Simulation summary

At the DFT-r2SCAN level, the neutral B interstitial in CoAl₁₁ [#164] (supercell of 48 atoms) shows an electronic DOS in a window of about ±0.4 eV centered on the Fermi energy of 0.409 states/eV per atom, a spin polarization near the Fermi level of -12.94 % and a largest local spin magnetic moment μ_spin of 1.157 μ_B.
At the DFT-HSE06 level, Ba₃SrMg₈ [#156] shows an electronic DOS in a window of about ±0.4 eV centered on the Fermi energy of 0.678 states/eV per atom.
At the DFT-r2SCAN level, a neutral Al vacancy (site 3 of 3) in Sr2Zn3InAl4 [P-4m2] (30-atom cell) shows an electronic DOS in a window of about ±0.4 eV centered on the Fermi energy of 0.352 states/eV per atom.
According to rev-vdW-DF2, Ba2CaBiO6 [R-3] has an electronic DOS in a window of about ±0.4 eV centered on the Fermi energy of 0.841 states/eV per atom.
According to rVV10, VMo₂NbSe₈ [#187] (remark: doubtful) has an electronic DOS in a window of about ±0.4 eV centered on the Fermi energy of 0.360 states/eV per atom and a spin polarization near the Fermi level of -12.07 %.
At the DFT-r2SCAN level, a neutral Al-on-Cu antisite in AgCuAl₄ [#156] (supercell of 24 atoms) shows an electronic DOS in a window of about ±0.4 eV centered on the Fermi energy of 0.282 states/eV per atom.
At the DFT-HSE06 level, an As-on-Al substitution in γ-titanium aluminide (1/16 substitution) shows an electronic DOS in a window of about ±0.4 eV centered on the Fermi energy of 0.540 states/eV per atom.
According to DFT-PBEsol, a neutral Ag-on-Zr antisite in ZrAg₃S₄ [#215] (supercell of 32 atoms) (remark: doubtful: the average over energy may be far from the value at the Fermi level itself, and can even change the other way) has an electronic DOS in a window of about ±0.4 eV centered on the Fermi energy of 0.668 states/eV per atom.